DFT results

r2SCAN+U run on Sr₃FeRhO₇ [I4mm] finished: Vzz at the Fe nucleus = -0.81 ×10²¹ V/m², EFG asymmetry (Fe) = 0.00, Vzz at the Rh nucleus = -6.95 ×10²¹ V/m², EFG asymmetry (Rh) = 0.00
r2SCAN+rVV10 run on C6H9N5O4 [P-1] finished: effective mass of electrons at an angle of 2° to the crystallographic a axis = 2.1 m0, electron effective mass at 4° from the normal to the ac plane = 16 m0, electron m* at 8° relative to the a–b plane normal = 47 m0
r²SCAN run on LiTaO₃ [P4mm] finished: Vzz at the Li nucleus = 0.199 ×10²¹ V/m², EFG asymmetry (Li) = 0.00, magnitude of the Li quadrupole coupling constant = 0.192 MHz, highest pure quadrupole resonance frequency of lithium = 0.096 MHz, Vzz at the Ta nucleus = -1.07 ×10²¹ V/m², EFG asymmetry (Ta) = 0.00
r²SCAN run on LiCu₂BP₂O₈(OH)₂ [C2/c] finished: formation energy per atom = -1.88 eV atom⁻¹
r2SCAN shifted to the HSE06 gap run on Mn₃Sc₃Se₈ [R3̄m] finished: n∞ = 3.29, electronic contribution to the dielectric constant = 10.9, 589 nm refractive index = 2.76, long-wavelength birefringence = 0.597, Δn at 589 nm = 0.497, E_onset (direct absorption, α = 1/μm) = 0.76 eV
r²SCAN run on CaY₂Ag₃ [P4/mmm] finished: Re(ε) at 633 nm = -4.2, Im(ε) at 633 nm = 4.7
r2SCAN+U run on Ba₂NdUO₆ [C2/m] finished: electron effective mass m* = 2.60 m0
r²SCAN run on YMg₅Rh₆ [Cmmm] finished: yttrium 4d occupation number per atom = 2.3, EF-referenced center of mass of the occupied Y 4d partial DOS = -2.48 eV, rhodium 4d occupation number per atom = 8.8, EF-referenced center of mass of the occupied Rh 4d partial DOS = -1.85 eV